First-principles data

crystal & space group & system & method & energy of a vacancy of O in a face [eV] \\
\hline
Ni9O10 & P-1 & - & r2SCAN+U & 2.06 \\
Co2O7V2 & P21/c & - & r2SCAN+U & 3.41 \\
Sr2CaWO6 & P21/c & element: O, face: (1 0 -1) & r2SCAN+U & 4.28 \\
CoO7P2Sr & P21/c & - & r2SCAN+U & 4.27 \\